First-principles data

formula  case  functional  remark  vacuum level offset ΔE_vac (positive polar face minus negative polar face) [eV]
a free-standing (101) film of 4 cation layers cut from polar orthorhombic (Pca21) ZrO2  polar axis c, with 3 H2O taken up on each face and 1 × (H⁺ taken off on the positive face and H⁺ added on the negative face) per 37 Å² cell  PBEsol on r2SCAN+rVV10 geometries  not checked against measurements; sensitive to the arrangement of H  -0.36
substrate-free Hf0.5Zr0.5O2 film with a thickness of 7 cation layers, cut parallel to the (011) plane of the polar Pca21 crystal  polar axis: c, ordering: alternate Hf and Zr planes, adsorbates: none  r2SCAN+rVV10  not checked against measurements; it may have no barrier to the lower form; only metastable  -1.82
substrate-free HfO2 film with a thickness of 4 cation layers, cut parallel to the (111) plane of the polar Pca21 crystal  P ∥ c, 4 H2O(ads) per face and 1 H⁺ transferred (+ face → − face) per 45 Å² cell  LDA on r2SCAN+rVV10 geometries  not checked against measurements; some molecules are loosely bound and turn easily; sensitive to the arrangement of H  0.88